Simulation summary

Task: estimate the LAK on r²SCAN geometries result for a Ga atom (bonded to 4 O; 3.88 Å from the defect) at an O vacancy (charge 0; the missing O was bonded to 1 In and 2 Zn; nearest metals In at 1.7 Å, Zn at 1.7 Å, Zn at 2.9 Å, Ga at 3.1 Å and Ga at 3.3 Å) in amorphous InGaZnO4 of low density (5.24 g/cm³) (remark: such values missed their lab check; a learned potential made the glass).
Answer: C_Q(⁷¹Ga) 27.8 MHz

Q: What does transition-state theory on HSE06-D3(BJ)//r²SCAN+rVV10 give for bis(ethylcyclopentadienyl)ruthenium adsorbed on a full inhibitor layer of trimethoxy(propyl)silane (bound by Si(nPr)(OMe)3 + H* → SiC5H13O2* + CH4O; 2.0 per nm²), less one molecule per cell, on amorphous TiO2 with 4.1×10¹⁴ OH/cm² (1.46 nm² surface unit cell, gas-phase pressure of 10 Pa) (remark: not checked against measurements; one patch of a glass that a learned potential made; with estimated vibrations)?
A: The log10 of the equilibrium fractional coverage of the molecular (non-dissociated) precursor state at 250 °C, ignoring its reactions is -4.6.

Q: What does rev-vdW-DF2 give for solid In2(tmeda)(Me)6 (molecular crystal, space group P21/c, 2 formula units per primitive cell, hypothetical packing copied from the Ga analogue) (remark: this method missed its lab check on differences between like compounds; probably too high, as the crystal has no thermal expansion or disorder; the real compound may be bridged, and far less volatile; a very soft mode may overstate the entropy and pressure)?
A: The entropy of sublimation at 298 K and 1 bar is 271 J/(mol K).

Task: estimate the HSE06 ΔSCF result for a Si atom (bonded to 1 O at 1.96 Å and 3 Si at 2.33 to 2.44 Å; 0.0 Å from the defect's centre; 0.5 Å into the Si from the Si/SiO2 interface at the channel's upper face) at a Si dangling bond (backed by three Si, a centre of the Pb family) (charge +1; 0.5 Å into the Si from the Si/SiO2 interface at the channel's upper face) in a stack of HfO2/SiO2 (IL)/Si(110) (remark: atoms' shifts narrowly missed their lab check; one small model of the interface; the frozen core made Si's shifts 12% too large in test molecules).
Answer: BE(Si 2p) − mean BE(Si 2p inside defect-free Si) 1.54 eV

Q: What does r²SCAN+rVV10//rev-vdW-DF2 give for CH3CH(CH2)CH3 adlayer on the Al/Ni-terminated NiAl(110) surface (lateral cell area: 0.94 nm²) (remark: not checked against measurements; at best metastable in rev-vdW-DF2; a forced packing, past saturation)?
A: The adlayer formation energy per adsorbate at 8.5/nm², with gaseous CH4 and H2 as reference states is 5.97 eV.

Q: What does optB88-vdW//rev-vdW-DF2 give for atomic H adsorbed on Rh(111) precovered with 23.5 B per nm² (1.57 nm² cell) (remark: the same calculation in rev-vdW-DF2 missed its lab check on clean surfaces; the layer has a lower arrangement that the search missed; the search may have missed a lower arrangement of the layer; the clean surface's cell may differ in width)?
A: The coverage-induced change in adsorption energy from the clean surface (positive if weaker) is -0.18 eV.

Task: estimate the ωB97M-V//ωB97X-D3(BJ) result for the gas-phase dissociative ionization e⁻ + RhCp(NH3) → Rh(NH3)⁺ + Cp + 2 e⁻ (remark: not checked against measurements).
Answer: thermodynamic threshold energy at 0 K 9.24 eV

Q: What does optB88-vdW//rev-vdW-DF2 give for the conversion of H2O* + O* to 2 OH* on the Si-terminated NiSi2(111) slab (remark: not checked against measurements)?
A: The energy of reaction with all species adsorbed separately is -1.94 eV.

Task: estimate the DD-PBE0 on HSE06 geometries result for interstitial C in monoclinic ZrO2 (P21/c) (charge +1, spin 1/2, about C1 symmetry, nucleus: C with 2 O at 1.40 Å and 2 Zr at 2.34 to 2.39 Å, part of the defect and with the most spin) (remark: this charge is never the stable one).
Answer: A_iso(¹³C) 107 MHz, ¹³C anisotropic hyperfine parameter b (A∥ = a + 2b) 60.6 MHz and spin density integrated over the atom's Voronoi cell 0.560 electrons

Task: estimate the harmonic transition-state theory on optB88-vdW//rev-vdW-DF2 result for the reaction Ta((CH3)3CN)(N(CH3)2)(NH3)* → Ta((CH3)3CN)(HN(CH3)2)(NH2)* on N-terminated ε-TaN(10-11) (remark: the same calculation in rev-vdW-DF2 missed its lab check on barriers).
Answer: log₁₀ of the forward rate constant kf (s⁻¹) at 200 °C -2.3, log₁₀ of the forward rate constant kf (s⁻¹) at 300 °C 0.4, log₁₀ of the forward rate constant kf (s⁻¹) at 400 °C 2.2 and log10 kb(300 °C) in s⁻¹, backward reaction -0.7

Q: What does PBE0-D3(BJ) on r²SCAN+rVV10 geometries give for one HF molecule in hydrogenated silicon nitride glass (SiN:H, H atomic fraction 20%) represented by Si44N62H26 (lowest-energy site in one cell, centered 2.1 Å from the nearest atom of the pristine glass, shortest contact H–N 1.70 Å) (remark: not checked against measurements; the glass is a bond-switching model; for the intact gas, which may also react with the glass)?
A: The insertion energy (from the gas phase, negative when bound) is -0.60 eV.

Q: What does scalar-relativistic LDA give for a neutral Sr atom interacting with a neutral Os atom in vacuum (zero of energy at infinitely separated atoms, lowest electronic state obtained) (remark: not checked against measurements)?
A: The interatomic potential energy U(r) at r = 0.35 Å is 9753.1 eV, the interatomic potential energy U(r) at r = 0.4 Å is 6703.8 eV, the interatomic potential energy U(r) at r = 0.45 Å is 4713.7 eV, the interatomic potential energy U(r) at r = 0.5 Å is 3338.4 eV, the interatomic potential energy U(r) at r = 0.6 Å is 1760.9 eV and the interatomic potential energy U(r) at r = 0.7 Å is 1006.4 eV.

Q: What does r²SCAN-D4//ωB97X-D3(BJ) give for the gas-phase ion-pair formation e⁻ + GaMe2(nPr) → GaMe2⁺ + nPr⁻ + e⁻ (remark: not checked against measurements)?
A: The thermodynamic threshold energy at 0 K is 9.00 eV.

Task: estimate the HSE06 ΔSCF on r²SCAN+rVV10 geometries result for an N atom (in C8H25HfN4; bonded to 2 C and Hf; accepting an H bond from O; one of 2 alike) of reacted Hf(NMe2)4 (turned into C8H25HfN4 (with H from the slab, on O)) on 4H-SiC(0001), with one OH on each top Si atom (coverage 1.02 per nm²) (remark: its lab check passed, but had no case like this; an idealized termination; other products may be lower).
Answer: N 1s BE (vs. E_vac of the adsorbate-free surface, one-point calibration to experiment) 402.84 eV

Q: What does transition-state theory on rev-vdW-DF2//r²SCAN+rVV10 give for the reaction Hf(NMe2)4 → C8H23HfN4* + H* (by C-H scission; Hf(NMe2)4 = tetrakis(dimethylamido)hafnium) at a full inhibitor layer of butanoic acid (bound by nPrCOOH → C4H7O2* + ½ H2; 6.3 per nm²), less one molecule per cell, on clean Ru(0001) surface (1.57 nm² surface unit cell, gas-phase pressure of 10 Pa) (remark: not checked against measurements; a product has no bond to the surface, and might desorb; assumes that the H is carried off; with estimated vibrations)?
A: The log10(r_net / s⁻¹) per site at 150 °C, competing reactions neglected is -29.8, the log10(r_net / s⁻¹) per site at 250 °C, competing reactions neglected is -25.4 and the log10(r_net / s⁻¹) per site at 350 °C, competing reactions neglected is -22.4.

Task: estimate the RPBE ΔSCF on r²SCAN+rVV10 geometries result for an O atom (bonded to C, and to Ti of the surface; one of 2 alike) of intact adsorbed CO2 on clean (100)-oriented TiN surface (adsorbed at an areal density of 0.86/nm²) (remark: its lab check passed, but had no case like this).
Answer: O 1s BE (vs. EF, one-point calibration to experiment) 531.36 eV